DFT results

GaB2N2Sb (Cm), at 4 GPa
functional: rVV10
volume: 16.5 Å^3/atom

CSi$_7$ (R3)
functional: GFN1-xTB (tight binding)
volume: 17.3 Å^3/atom